DFT results

* bilayer of HfSSe (S-Hf-Se from the bottom) with its upper layer shifted 7/12 of the cell's long diagonal from AbC CaB stacking, sites lettered from the bottom, anions in capitals, AbC AbC is at 1/3: r²SCAN+rVV10 (remark: not checked against measurements) interlayer sliding energy measured from the AbC AbC registry 24.46 meV per unit cell, interlayer gap Δz between the interfacial atomic planes 3.244 Å, potential step ΔV (upper minus lower vacuum) -116.0 mV